Computed values

Ca2SbH (P4/nmm) by HSE → calculated smallest direct gap 1.861 eV, shear modulus (Hill average) 32.81 GPa, Young's modulus (Hill average) 78.96 GPa, elastic constant C11 81.89 GPa, elastic constant C12 26.13 GPa, elastic constant C13 16.79 GPa
Ta2Ni2AlIn (P-4m2), on the lattice of Ta2Pt2AlIn by LDA (remark: doubtful: the gap is so narrow that the bands may be crossed or inverted) → calculated smallest direct gap 0.135 eV